DFT results

bare Ir(111), MoO2Cl2 adsorbed on a full inhibitor layer of butanethiol (bound by BuSH → C4H9S* + ½ H2; 5.7 per nm²), 1.59 nm² cell by r²SCAN+rVV10 -> minimum interatomic distance between Mo of the adsorbed molecule and H of the inhibitor layer 2.98 angstrom, z-position of the precursor Mo relative to the top heavy atom of the undisturbed layer 1.6 angstrom, adsorbate net charge from Bader analysis -0.36 e
bare TiN(100) surface, MoCl5 adsorbed on a full inhibitor layer of p-toluidine (bound by toluidine → C7H8N* + ½ H2; 5.6 per nm²), surface cell area 1.78 nm² by r²SCAN+rVV10 (remark: the adsorbed precursor is ionized, so this holds only at about one per cell) -> minimum interatomic distance between Mo of the adsorbed molecule and H of the inhibitor layer 2.70 angstrom, z-position of the precursor Mo relative to the top heavy atom of the undisturbed layer 3.1 angstrom, adsorbate net charge from Bader analysis -0.68 e